N2H4 on N(CH3)2-precovered Mo(321) (3.6 N(CH3)2/nm²), surface cell area 1.11 nm² / rev-vdW-DF2 / shortest N–Mo bond length between adsorbate and surface 2.30 angstrom / d_max(N-H) within the adsorbate 1.05 angstrom / intra-adsorbate N–N bond length 1.45 angstrom